DFT results

DFT-HSE06 run on MnGe₂SSe₂ (No. 44) finished: theoretical E_gap = 0.6 eV
DFT-PBEsol run on K2TeAt6 (I4/m) finished: theoretical Eg^dir = 1.226 eV
HISS run on Nb₅MnPt₄ (No. 123), lattice fixed to that of Nb₅MnRh₄ finished: DOS near EF (about ±0.2 eV) = 0.518 states/eV per atom
DFT-r2SCAN run on Hg₂Cd₂S₃Se (No. 25) finished: directional harmonic mean hole mass ⟨1/mh*⟩⁻¹ = 0.155 m₀, median energy of optical excitations = 4.285 eV
DFT-PBEsol run on Zn₄GeSb₃ (No. 221), lattice fixed to that of Au₄GeSb₃ finished: DOS near EF (about ±0.2 eV) = 0.477 states/eV per atom
MN15-L run on CaB₂Se₄ (No. 87), lattice fixed to that of CaB₂S₄ finished: directional harmonic mean hole mass ⟨1/mh*⟩⁻¹ = 0.684 m₀
PET-OMat-S (machine-learned potential) run on Zn₂SiSe₄ (No. 227) finished: enthalpy of formation = -0.3 eV atom⁻¹
MS-PBEl run on MnAl₁₂ (No. 204), +1.5% [111] uniaxial strain finished: theoretical E_gap = 0.0 eV
DFT-HSE06 run on Sc₃Ir₂Hg₃ (No. 189), lattice fixed to that of Sc₃Ir₂Ag₃ finished: elastic modulus C33 = 218.4 GPa, elastic modulus C44 = 55.56 GPa, Hill-averaged Poisson ratio = 0.314, longitudinal sound velocity vl (polycrystalline) = 4.160 km/s, transverse acoustic velocity vT in polycrystalline form = 2.167 km/s, elastic Debye temperature θD = 272.8 K
PET-MAD-S 1.6 (machine-learned potential) run on Mg₄Sn₃GeSb₈ (No. 1) finished: enthalpy of formation = -0.2 eV atom⁻¹
DFT (LDA) run on cobalt(III) oxyfluoride (No. 92), spiral magnetic structure, 90° turn angle finished: theoretical E_gap = 0.0 eV
PET-OMat-S (machine-learned potential) run on Ta₂Ir₅Fe (No. 38) finished: enthalpy of formation = -0.6 eV atom⁻¹